Calculated properties

- MgCN2 [R-3m], (10-10) surface, 4.7 Å film: HISS electron affinity 3.36 eV
- ordered K0.5Na0.5HgBr3 (11-20) surface [R-3], film 7.1 angstroms in thickness: PBEsol electron affinity 4.12 eV
- ordered BeSn0.5Ge0.5P2 (100) surface [I-4], film 13.2 angstroms in thickness: r2SCAN (remark: doubtful: the cells may differ in a second way, such as a distortion that only some of them made, so their differences needn't come from the stated change) electron affinity 5.01 eV
- HgCdBeTe3 (010) surface [Cm], film 6.5 angstroms in thickness: PBEsol electron affinity 3.76 eV
- Sn2HfF8, sheet: r2SCAN electron affinity 1.46 eV
- BiGaTe2 (10-10) surface [R-3m], film 7.6 angstroms in thickness: PBEsol electron affinity 4.15 eV
- Ge5Si4C (11-20) surface [R3m], film 7.6 angstroms in thickness: PBEsol electron affinity 4.65 eV
- Al2CaSe4 (100) surface [I422], film 14.9 angstroms in thickness: PBEsol electron affinity 3.35 eV